Simulation summary

ScAgTe₂ (001) surface (space group P4̄2₁m), 9.1 Å thick layer
functional: LDA
CBM depth below vacuum: 4.3 eV

ordered In₀.₅Al₀.₅N (010) surface (space group Pna2₁), 16.6 Å thick layer
functional: MVS
CBM depth below vacuum: 3.6 eV

Ag₂SO₃ (001) surface (space group P2₁/c), 14.1 Å thick layer
functional: PBEsol
CBM depth below vacuum: 3.7 eV

ordered In₀.₂Al₀.₈As₀.₄Sb₀.₆ (010) surface (space group Cm), 8.5 Å thick layer
functional: HSE12
CBM depth below vacuum: 3.8 eV

ordered Rb₀.₅K₁.₅NaAs (112̄0) surface (space group P3m1), 10.6 Å thick layer
functional: r²SCAN
CBM depth below vacuum: 2.3 eV

SnBiSbTe₄ (space group P2/m), atomically thin sheet, layer number N = 1
functional: HISS
CBM depth below vacuum: 4.2 eV

RuSbAs (010) surface (space group P2₁/c), 12.8 Å thick layer
functional: r²SCAN
CBM depth below vacuum: 4.8 eV

chalcopyrite AgGaS₂ (110) surface, 8.0 Å thick layer
functional: PBEsol
CBM depth below vacuum: 4.2 eV

BaTiO₃ (001) surface (space group C2/m), 12.1 Å thick layer
functional: PBEsol
CBM depth below vacuum: 2.9 eV
experiment: BaTiO3 (P4mm): electron affinity = 3.82 eV

Rb₂PdSe₂ (100) surface (space group Immm), 7.6 Å thick layer
functional: LDA
CBM depth below vacuum: 2.3 eV

MgGaNO (100) surface (space group Pca2₁), 5.6 Å thick layer
functional: r²SCAN
CBM depth below vacuum: 3.0 eV

La₃Mn₂N₅ (100) surface (space group Immm), 3.6 Å thick layer
functional: r²SCAN
remark: not the ground state
CBM depth below vacuum: 1.5 eV

ordered InTe₀.₁₂₅S₀.₂₅Se₀.₆₂₅ (space group Pm), atomically thin sheet, layer number N = 1
functional: BEEF-vdW
remark: doubtful
CBM depth below vacuum: 4.5 eV

Bi₃InSe₆ (100) surface (space group Cmc2₁), 11.5 Å thick layer
functional: HSE06
CBM depth below vacuum: 3.5 eV

ordered Cd₀.₅Hg₀.₅S₀.₅Se₀.₅ (112̄0) surface (space group P3m1), 10.6 Å thick layer
functional: HSE06
CBM depth below vacuum: 4.3 eV

ordered In₀.₅Al₀.₅Se (100) surface (space group P1̄), 14.8 Å thick layer
functional: LDA
CBM depth below vacuum: 4.0 eV

CdZnSSe (space group Pmn21), (100) surface, 8.1 Å film
functional: HSE06
CBM depth below vacuum: 3.7 eV

SrIrGaO₆ (112̄0) surface (space group P312), 10.3 Å thick layer
functional: EV93
CBM depth below vacuum: 5.3 eV

Mn₂GeSe₄ (101) surface (space group I4̄2m), 10.1 Å thick layer
functional: MGGAC
remark: not the ground state
CBM depth below vacuum: 4.6 eV

BaCaSn (space group Pnma), (001) surface, 9.6 Å film
functional: HSE03
CBM depth below vacuum: 2.0 eV

OsTlO3 (space group R-3), (11-20) surface, 10.7 Å film
functional: r²SCAN
CBM depth below vacuum: 4.2 eV

PbZrF₆, (110)-cut slab, ≈9-Å-thick layer
functional: PBEsol
CBM depth below vacuum: 3.2 eV

Hf₂CN₄ (101̄1) surface (space group P3̄m1), 11.3 Å thick layer
functional: r2SCAN+D3(BJ)-ATM
CBM depth below vacuum: 2.7 eV

SiTe2, Sn substituting for Si in a sheet, 1 in 8
functional: TM
CBM depth below vacuum: 3.8 eV

RbH2OF (space group Pnma), (010) surface, 6.2 Å film
functional: vdW-DF3-opt2
CBM depth below vacuum: 1.7 eV

YAgS₂ (001) surface (space group C2/m), 12.2 Å thick layer
functional: TASK
CBM depth below vacuum: 3.5 eV

SrPtPoO6 (space group P312), (11-20) surface, 8.1 Å film
functional: HISS
CBM depth below vacuum: 5.6 eV

InGa3N2As2 (space group P3m1), (11-20) surface, 7.2 Å film
functional: r²SCAN
CBM depth below vacuum: 4.3 eV

YMoN₃ (001) surface (space group C2/c), 11.5 Å thick layer
functional: HISS+SOC
CBM depth below vacuum: 3.8 eV

ordered SnS₁.₅Se₀.₅ (space group Cm), atomically thin sheet, 2-layer slab
functional: r2SCAN+D3(BJ)
remark: doubtful
CBM depth below vacuum: 5.4 eV

AuSnSbTe3 (space group P21/m), (010) surface, 6.4 Å film
functional: HISS
CBM depth below vacuum: 4.2 eV

BiSbSeTe₂ (space group R3̄m), atomically thin sheet, layer number N = 1
functional: HISS+SOC
remark: doubtful
CBM depth below vacuum: 4.9 eV